DFT results

Formula & Case & Theory & Remark & Initial-state O 1s binding-energy shift (relative to its element's mean in the defect-free film) [eV] & Initial-state O 1s binding-energy shift (relative to the same atom without the defect) [eV] \\
\hline
reduced-density amorphous InGaZnO$_4$ (ρ = 5.24 g cm⁻³) & O atom (neighbours Zn at 1.84 Å (which has 3 O), Ga at 1.86 Å (4 O), Zn at 1.90 Å (4 O); 3.05 Å from the defect) at an O vacancy (charge +2; the missing O was bonded to 2 Ga and 1 Zn; nearest metals Zn at 2.8 Å, Ga at 3.0 Å, Ga at 3.1 Å, Ga at 3.1 Å and Zn at 3.1 Å) & r²SCAN & not checked against measurements; a learned potential made the glass; includes a lasting rearrangement of the glass; without the cell's charged background, about 0.2 eV higher per unit of positive charge; with the core hole its sign may differ & 0.49 & 0.51 \\